formula, symmetry, system, theory, result
ZrRu2Sn, Fm-3m, "neutral Sn vacancy, 32-atom cell, from the pure elements", PBEsol, defect formation energy 5.48 eV
(001) MgTi₄O₈ surface, F4̄3m, d_slab = 4.2 Å, r2SCAN, theoretical band gap 0.00 eV